DFT results

Within HSE06 hybrid DFT, a native Hf interstitial in baddeleyite-type HfO2 (+3 charge state, S = 1/2, symmetry close to C1) is found to have a sum of Hf atomic spin populations of 0.74 electrons and a sum of O atomic spin populations of 0.26 electrons.